First-principles data

Gd-doped wurtzite Al0.67Sc0.33N with Gd on 16.7% of cation sites, stress-free, Al24Sc16Gd8N48 SQS supercell, one configuration, monodomain by r²SCAN+rVV10 (remark: this method missed its lab check) -> piezoelectric constant d33 33.3 pm/V, piezoelectric constant d31 -12.8 pm/V, piezoelectric constant d15 -3.1 pm/V, piezoelectric constant d33,f of a clamped film (along c) 15.04 pm/V
the gas-phase reaction ZrCpCl3 → ZrCl3 + Cp by a collision-limit estimate on PBE0-D3(BJ) (remark: not checked against measurements) -> log10 of an upper bound on the high-pressure rate constant in s⁻¹ (200 °C) -24.2, log10 of an upper bound on the high-pressure rate constant in s⁻¹ (300 °C) -16.4, log10 of an upper bound on the high-pressure rate constant in s⁻¹ (400 °C) -10.9
bare TiN(100), reaction [C2H6N]* + Ru(EtCp)(dmpd) → dmpd* + [C2H6N]Ru(EtCp)* (Ru(EtCp)(dmpd) = (2,4-dimethylpentadienyl)(ethylcyclopentadienyl)ruthenium) at a full inhibitor layer of bis(dimethylamino)dimethylsilane (bound by SiMe2(NMe2)2 → SiC4H12N* + C2H6N*; 1.1 per nm²), less one molecule per cell,, 1.78 nm² cell by optB88-vdW//r²SCAN+rVV10 (remark: not checked against measurements; a structure isn't fully relaxed; from a constrained structure, not a true saddle; its electronic state is in doubt) -> transition-state energy (relative to the separated reactants) 2.73 eV, activation barrier (from the adsorbed state) 4.02 eV
rhodium aluminide (Pm-3m, cubic), Cr substituting for Al at the (110) antiphase boundary, R = 1/2[1-11], after in-plane sliding away from the ideal structure by r²SCAN -> magnetic moment of Cr (on the site nearest the fault plane) 2.94 μB, magnetic moment of Cr (far from the fault) 3.15 μB
structurally rearranged amorphous Si3N4 surface bearing NH2 and NH groups, one impact of a neutral 25 eV Ar atom, incident along the normal, on a line that passes 1.32 Å from N 3.1 Å below the top and 1.86 Å from N 2.8 Å below the top, slab at 0 K, depths below the host's highest atom, negative above it by r²SCAN molecular dynamics (remark: one trajectory, not a mean; a learned potential made the glass) -> distance from the projectile to its nearest atom (at 35.3 fs) 1.62 Å, distance from the projectile to its nearest atom (at 53.1 fs) 2.07 Å, distance from the projectile to its nearest atom (at 82.7 fs) 2.61 Å, distance from the projectile to its nearest atom (at 112.5 fs) 2.33 Å, distance from the projectile to its nearest atom (at 143.8 fs) 2.61 Å, distance from the projectile to its nearest atom (at 175 fs) 3.29 Å
rock-salt TaC (Fm-3m), Y on Ta's site by RPBE (remark: not checked against measurements) -> isotropic principal value of the elastic dipole (positive if it expands the crystal) 13.1 eV
the aqueous cleavage of the Ge-H bond of GeH(GeH3)2-H (a cluster model of germanium) by OH⁻, 3 further explicit waters, etchant at 1 mol/L, direct path with no adduct by ωB97M-V/C-PCM//B3LYP-D4 (remark: this method missed its lab check; the change with temperature is unreliable; rough, as its top isn't a saddle; ωB97M-V's barriers for Ge and SiGe are far above those from measured etch rates) -> log10 of the Eyring rate per bond in s⁻¹ (80 °C, 1 mol/L of etchant) -8.2
indium gallium zinc oxide (P2/m, monoclinic), (Al_Zn + N_O) complex, Ga and Zn ordered in rows, charge +1, spin 1/2, on the O site with 2 Ga and 2 Zn at a mean 2.03 Å, about Cs symmetry, nucleus: In with 6 O at 2.15 to 2.23 Å, 3.19 Å from the atom with the most spin by HSE (remark: the isotropic part lacks core polarization) -> isotropic ¹¹⁵In hyperfine coupling a -20.4 MHz, axial ¹¹⁵In hyperfine coupling b (A∥ = a + 2b) -0.40 MHz
oxygen monovacancy in the near-interface region of nitrogen-incorporated SiO2 on the 4H-SiC polar faces, 3.9 Å inside amorphous SiO2 from interface 1 between nitrided SiO2 and the (0001) Si face of 4H-SiC, 2-fold Si-coordinated site by HSE (remark: one site in one model; one charge is only metastable; this method missed its lab check) -> vertical level above valence band of 4H-SiC (charge -1 to 0) 2.32 eV, relaxation energy after the vertical transition (charge -1 to 0) 1.10 eV, mass-weighted displacement ΔQ between the charge states (0/-1) 3.6 amu^½ Å
aqueous HF + Si(OH)3(OSiF(OH)2) reaction that gives SiF2(OH)2 + Si(OH)4, 1 mol dm⁻³ in pure water, undissociated forms, no explicit solvent by ωB97M-V/SMD//B3LYP-D4 (remark: checked against only a few measurements; the continuum hydrates HF too weakly) -> Gibbs energy of reaction at 25 °C -26.9 kJ/mol, electronic energy of reaction -18.4 kJ/mol
clean (101) face of TiO2 in the anatase structure, surface Ti atom (bonded to 5 O, and to N of the adsorbate; 0.8 Å below the adsorbate-free surface's top heavy atom; one of 2 alike) beside the adsorbed product of the step Hf(NMe2)4 → Hf(NMe2)3* + NMe2*, 0.86 nm⁻² coverage by r²SCAN ΔSCF on r²SCAN+rVV10 geometries (remark: its lab check passed, but had no case like this; its calibration, in a metal, may not carry over; the product may have lower forms; less sure, as electrons probably drifted into a level that the hole pulls down; less sure for a transition metal in a compound) -> core-level Ti 2p3/2 binding energy (from the vacuum level of the adsorbate-free surface, calibrated to one measured line) 463.09 eV
asymmetric 48.9° grain boundary (1 -4 0)/(-10 -2 7) (Σ51) in fcc Rh by RPBE (remark: not checked against measurements) -> grain boundary energy 1.47 J/m²
N(CH3)3(ads) on CoAl(110) with Al/Co termination by RPBE//rev-vdW-DF2 (remark: the same calculation in rev-vdW-DF2 missed its lab check) -> adsorption energy (negative if bound) -0.07 eV, formation energy (against CH4(g), NH3(g) and H2(g)) 3.09 eV
gaseous W(NMe2), name: (dimethylamido)tungsten by binary-encounter-Bethe (BEB) theory on Hartree-Fock orbitals with an ωB97M-V threshold (remark: not checked against measurements; Hartree-Fock's electronic state may differ from DFT's) -> total electron-impact ionization cross section at 8 eV 0.505 Å², total electron-impact ionization cross section at 10 eV 1.37 Å², total electron-impact ionization cross section at 12 eV 2.59 Å², total electron-impact ionization cross section at 15 eV 4.23 Å², total electron-impact ionization cross section at 20 eV 6.96 Å², total electron-impact ionization cross section at 30 eV 10.6 Å²
amorphous gallium zinc oxide with an atomic Ga:Zn ratio of 2:1, Ga atom (bonded to 4 O; 3.40 Å from the defect) (the higher in coupling of 2 such) at an O vacancy holding two H (charge 0; as two H on metals; the missing O was bonded to 3 Ga; nearest metals Ga at 1.9 Å, Ga at 2.0 Å, Ga at 2.4 Å, Ga at 3.3 Å and Ga at 3.4 Å) by LAK on r²SCAN geometries (remark: such values missed their lab check; a learned potential made the glass) -> quadrupole coupling C_Q of ⁷¹Ga 11.1 MHz
clean α-Al2O3(0001) surface, band of the C-H stretch of CH3 bonded to N (the 2nd highest in wavenumber of 3 such; 2 modes per cell) at the reacting site after the step SiMe3(NMe2) → SiMe3* + NMe2*, 1.4 nm² supercell by GGA-PBEsol (remark: not checked against measurements; the product may have lower forms) -> infrared intensity (per cell, field normal to the surface) 94 km/mol
Ir(PF3)4⁻ + H dissociation channel of electron attachment to an isolated IrH(PF3)4 molecule by ωB97M-V//ωB97X-D3(BJ) (remark: not checked against measurements) -> thermochemical threshold energy at 0 K -0.36 eV
SiHF3* on Si-terminated TaSi2(10-12) by rev-vdW-DF2 (remark: this method missed its lab check; some starts fell apart, so it may be short-lived) -> adsorption energy (negative if bound) -0.24 eV, formation energy (against HF(g), SiH4(g) and H2(g)) -4.15 eV
gaseous WCp(CO)2(NO)⁺, doublet, cation of: dicarbonyl(cyclopentadienyl)(nitrosyl)tungsten by ωB97X-D3(BJ) -> C-W-N angle 90 degrees, Cp-W-N angle 126 degrees
gallium(III) antimonide (F-43m, cubic), Zn substituting for Ga at the (110) antiphase boundary, charge q = -1, vs. the same site in the bulk crystal by r²SCAN (VASP) (remark: not checked against measurements) -> site energy (1.0 Å from the fault's middle, beside 1 Ga and 3 Sb) 0.202 eV, site energy (3.3 Å from the fault's middle, beside 4 Sb) -0.021 eV, site energy (5.4 Å from the fault's middle, beside 4 Sb) 0.006 eV
amorphous silicon nitride with 20 at.% incorporated H (SiN:H, simulated as Si44N62H26), reaction Si-N + HF → Si-F + H-N of one molecule with one Si-N bond, one representative scissile bond (1.76 Å), attacked Si centre bound to 4 N, leaving-group N bound to 1 H and 2 Si at 103° and 121° to the scissile bond by r²SCAN+rVV10 (remark: barely checked against measurements; the glass is a bond-switching model; probably about 0.2 eV too low, to judge by coupled cluster on molecules; the attacked bond doesn't fully break) -> transition-state energy (relative to the free gas and the empty glass) 0.63 eV, activation barrier (from the molecule's lowest state beside the bond) 0.79 eV
Pt9Cu3B5 (P-62m), r2SCAN structure by LAK + Boltzmann transport with a constant mean free path (remark: the same calculation in r2SCAN missed its lab check; the mean Hall coefficient's sign depends on the scattering that is assumed; so anisotropic that a polycrystal's value can lie far from the mean) -> ordinary weak-field Hall coefficient at 295 K (negative if electron-like) (field along a) -6.73 ×10⁻¹⁰ m³/C, ordinary weak-field Hall coefficient at 295 K (negative if electron-like) (field along c) 5.79 ×10⁻¹⁰ m³/C, ordinary weak-field Hall coefficient at 295 K (negative if electron-like) (averaged over directions) -2.56 ×10⁻¹⁰ m³/C
SiH4* → SiH3* + H* on Ru(0001) precovered with 7.9 O/nm², 1.02 nm² surface supercell by optB88-vdW//rev-vdW-DF2 (remark: the same calculation in rev-vdW-DF2 missed its lab check on clean surfaces' barriers; the top lies below the separated reactants or products) -> reverse activation barrier from the separately adsorbed products 0.04 eV, energy of the transition state relative to the gas-phase reactant -1.55 eV
the gas-phase reaction Rh(dmap)3 + NH3 → Rh(NH2)(dmap)2 + Hdmap, dmap: 1-dimethylamino-2-propoxo by transition-state theory on PBE0-D3(BJ) (remark: not checked against measurements; the saddle lies below the separated products; the reactants first form a complex; the barrier from the reactants' complex may be much higher) -> log10 of the rate per molecule in s⁻¹ under 100 Pa of the co-reactant (200 °C) 4.2, log10 of the rate per molecule in s⁻¹ under 100 Pa of the co-reactant (300 °C) 3.9, log10 of the rate per molecule in s⁻¹ under 100 Pa of the co-reactant (400 °C) 3.7